SnMn3N (R-3m), (0001)-plane biaxial strain: +0.8% by DFT-LDA → net magnetization 0.00 Bohr magnetons per atom; vs measured: unstrained SnMn3N (perovskite, Pm-3m): saturation moment per atom = 0.396 μB (ferromagnetic, per Mn atom)
Sn2SeTe, sheet by HSE03 → calculated electronic band gap 0.58 eV
BiNdNaI (P4/mmm) by DFT (PBE) (remark: doubtful: the run may have ended in a false, metastable or unconverged electronic or spin state) → net magnetization 0.80 Bohr magnetons per atom
ZrW2TaSi8 (C222) by PET-OMat-S (machine-learned potential) → bulk modulus B 178 GPa